Task: estimate the detailed balance with unit sticking on r²SCAN+rVV10//rev-vdW-DF2 result for Cu(P(CH3)3)(acac) adsorbed on Al/Cu-terminated η2-CuAl(001) (axes b < c < a) (acac: acetylacetonate) (remark: the same calculation in rev-vdW-DF2 missed its lab check on binding energies).
Answer: log10 of the rate constant for desorption in s⁻¹ at 200 °C -19.1, log10 of the rate constant for desorption in s⁻¹ at 300 °C -12.6 and log10 of the rate constant for desorption in s⁻¹ at 400 °C -8.0